formula	space group	functional	remark	excess enthalpy over a mechanical mixture of R$\bar{3}$ CaMgC$_{2}$O$_{6}$ and R$\bar{3}$ CaMgSi$_{2}$O$_{6}$ [meV per atom]
rhombohedral CCaMgO$_{6}$Si	R3, No. 146	DFT (PBEsol)	doubtful: the cell and its end members may not have kept one structure	130.4